Computed values

r2SCAN+rVV10 gives a single Ni adatom on monolayer h-BN under 3% of biaxial tension a shortest distance to an N atom at the transition state of the lowest-barrier hop of 2.06 Å, a height above the topmost atom of the clean surface at the saddle point of the lowest-barrier hop of 1.52 Å, a Bader charge at the saddle point for the most favorable hop of 0.25 e and a Hirshfeld spin moment (absolute value) of the diffusing adatom at the top of the lowest hopping barrier of 0.03 μB.